compound; system; functional; remark; mean travel of the anions relative to the cations [Å]; effective charge of an anion over its travel [e]
polar orthorhombic (Pca21) HfO2 with Sr on 6.25% of the cation sites and compensating vacancies on 3.12% of the O sites; (111) film at 0% biaxial strain, one quasi-random Hf30Sr2O62 cell, uniform polarization reversal with oxygen crossing the cation planes, through Pbcm; r²SCAN+rVV10; -; 0.677; -2.02
polar orthorhombic (Pca21) Hf0.5Zr0.5O2 with Ag on 6.25% of the cation sites and compensating vacancies on 4.69% of the O sites; stress-free, one quasi-random Hf15Zr15Ag2O61 cell, uniform polarization reversal with oxygen crossing the cation planes, through Pbcm; r²SCAN+rVV10; -; 0.734; -1.98
polar Pca2₁ ZrO₂ with cation-site fractions of 9.38% Y and 9.38% V; fully relaxed at zero stress, one Zr₂₆Y₃V₃O₆₄ special quasirandom structure, uniform switching path that exchanges the polar and spacer layers; r²SCAN+rVV10; the polar phase is strongly distorted; 0.415; -1.98
wurtzite GaN alloyed with Zn and Zr at 16.7% and 16.7% of the cation sites, respectively; (0001) film, 0% biaxial strain, Ga₃₂Zn₈Zr₈N₄₈ SQS cell, homogeneous polarization switching via the h-BN-like structure; r²SCAN+rVV10; -; 1.224; -2.98